Simulation summary

Calculations on Cu$_2$PbO$_2$ (copper lead oxide) (C2/c, no. 15) with r2SCAN yield a mean bond length between the Cu site and its 2 nearest neighbours of 1.851 Å.